With r2SCAN+rVV10, we obtain for the reaction Al* + 3 F* + 3 Hacnac(g) → Al vacancy + Al(acnac)3(g) + 3 HF(g) (acnac = 4-iminopent-2-en-2-olate) at a top Al atom (originally bonded to 6 F) on 6-coordinate surface site on α-AlF₃(011̄2) (cell area 1.92 nm²) (remark: this method missed its lab check on which materials etch) an overall reaction energy per atom removed of 5.33 eV.

With HSE06-D3(BJ)//r2SCAN+rVV10, we obtain for the etch reaction ScF3(s) + 3 C2H6(g) → Sc(C2H5)3(g) + 3 HF(g) of bulk solid phase of ScF₃ (Pm-3m) (remark: only r2SCAN+rVV10 has a lab check's verdict) an overall reaction energy per atom removed of 11.46 eV.

Calculations on the reaction Zr* + 4 F* + C2H6(g) → Zr vacancy + ZrF3(C2H5)(g) + HF(g) at a top Zr atom (originally bonded to 6 F; already out on the surface, 6.4 Å from its lattice site) on fluorinated (1̄11)-oriented slab of monoclinic ZrO₂ with 18.0 × 10¹⁴ fluorine atoms per cm² (1.33 nm² cell of a rebuilt version of the surface) with r2SCAN+rVV10 (remark: this method missed its lab check on which materials etch; the surface has many rebuilt forms, and lower ones may exist; the surface is metastable, as it has a lower form) yield an overall reaction energy per atom removed of 4.97 eV.

With HSE06-D3(BJ)//r2SCAN+rVV10, we obtain for the etch reaction HfF4(s) + 2 iPrOH(g) → HfF2(OiPr)2(g) + 2 HF(g) of bulk solid phase of HfF₄ (C2/c) (remark: only r2SCAN+rVV10 has a lab check's verdict) an overall reaction energy per atom removed of 3.01 eV.

Calculations on the reaction Zr* + 4 F* + HBr(g) → ZrF3Br(g) + HF(g) at the added Zr atom (originally bonded to 6 F) on β-ZrF₄(100) with one added ZrF₄ unit (cell area 1.54 nm²) with rev-vdW-DF2//r2SCAN+rVV10 (remark: r2SCAN+rVV10 missed its lab check on which materials etch) yield an overall reaction energy per atom removed of 1.57 eV.

Calculations on the etch reaction SnF4(s) + 4 CH3OH(g) → Sn(OCH3)4(g) + 4 HF(g) of bulk solid phase of SnF₄ (I4/mmm) with HSE06-D3(BJ)//r2SCAN+rVV10 (remark: only r2SCAN+rVV10 has a lab check's verdict) yield an overall reaction energy per atom removed of 2.87 eV.

With rev-vdW-DF2//r2SCAN+rVV10, we obtain for the reaction La* + 3 Cl* + dmpe(g) → La vacancy + LaCl3(dmpe)(g) (dmpe = 1,2-bis(dimethylphosphino)ethane) at a top La atom (originally bonded to 8 Cl) on LaCl₃(101̄0) (cell area 1.96 nm²) (remark: not checked against measurements) an overall reaction energy per atom removed of 2.69 eV.

Calculations on the reaction Y* + 3 F* + Ga(NMe2)3(g) → Y vacancy + YF2(NMe2)(g) + GaF(NMe2)2(g) at a top Y atom (originally bonded to 3 O and 3 F) on fluorinated (111) surface of cubic bixbyite Y₂O₃, 3.1 F atoms/nm² (cell area 1.94 nm²) with r2SCAN+rVV10 (remark: this method missed its lab check on which materials etch) yield an overall reaction energy per atom removed of 9.39 eV.